Crystal; Space group; System; Method; Remark; Result
Hf-Pd-Cu compound HfPd2Cu; #123; -; r2SCAN meta-GGA; -; volume 15.4 Å³/atom
Ga2AsSb; #39; -; SevenNet-0 (machine-learned potential); -; volume 26.7 Å³/atom
magnesium titanium carbide MgTi3C; #221; -; r2SCAN meta-GGA; -; energy of formation -0.42 eV/atom
W-Sn compound WSn2; #70; -; GGA-PBEsol; -; elastic Debye temperature 321.0 K
Mg2Cd2S3Se; #5; -; HSE06 hybrid DFT; -; computed band gap 2.80 eV
lutetium bismuth aluminum oxide LuBiAl2O6; #123; -; HSE06 hybrid DFT; -; energy of formation -2.61 eV/atom
NiPd2In3; P3m1; -; GGA-PBEsol; -; "density 9.541 g/cm³; mean distance to the nearest neighbour 2.653 Å; lattice constant a 3.159 Å; lattice constant c 12.41 Å; mean distance from the Pd site to its 12 nearest neighbours 2.930 Å"
lanthanum chromium oxide LaCrO3; #167; +3% equibiaxial strain in (10-10); GGA-PBEsol; doubtful; hole mass (harmonic mean over directions) 5.879 m_e